{"formula": "ordered Ga0.25Al0.75P", "sg": "P-43m", "case": "Zr at the Al position, alloy with an ordered atomic arrangement", "xc": "r2SCAN", "unpaired electron number in the q = +1 state": 0.0, "unpaired electron number in the q = 0 state": 1}
{"formula": "zinc-blende ZnS", "case": "P at the Zn position", "xc": "r2SCAN", "unpaired electron number in the q = +3 state": 0.0, "unpaired electron number in the q = +1 state": 0.0, "unpaired electron number in the q = 0 state": 1, "unpaired electron number in the q = -1 state": 0.0, "unpaired electron number in the q = -2 state": 1, "P site-projected magnetic moment inside the PAW augmentation sphere, defect charge 0 [μ_B]": 0.33}
{"formula": "ordered PbZr0.5Ti0.5O3", "sg": "R3m", "case": "Fe at the Pb position, 3a site, CN = 9 (O), d_avg = 2.77 Å", "xc": "r2SCAN", "remark": "a lower state may be missing", "unpaired electron number in the q = +3 state": 3, "unpaired electron number in the q = +2 state": 4, "unpaired electron number in the q = +1 state": 3, "unpaired electron number in the q = 0 state": 4, "unpaired electron number in the q = -1 state": 3, "unpaired electron number in the q = -2 state": 2}
{"formula": "BiSbTe3", "sg": "P2/m", "case": "Re at the Bi position, alloy with an ordered atomic arrangement", "xc": "r2SCAN+rVV10", "remark": "the spin is unsure", "unpaired electron number in the q = +1 state": 3, "unpaired electron number in the q = 0 state": 2, "unpaired electron number in the q = -1 state": 1, "Re site-projected magnetic moment inside the PAW augmentation sphere, defect charge +1 [μ_B]": 2.03, "Re site-projected magnetic moment inside the PAW augmentation sphere, defect charge 0 [μ_B]": 1.48, "Re site-projected magnetic moment inside the PAW augmentation sphere, defect charge -1 [μ_B]": 0.88}